First-principles data

PBEsol on r2SCAN+rVV10 geometries predicts that a Pca2_1 HfO2 (100) slab in vacuum (6 cation layers) (polar c axis, 1×2 surface cell (51 Å²), unpassivated, 1 Ba_Hf + 1 V_O per cell, Ba in the surface cation layer) (remark: the same calculation in r2SCAN+rVV10 missed its lab check; the doped film is only metastable) has a ΔE_seg(Ba) relative to the central layer, negative favors segregation of -2.791 eV per Ba.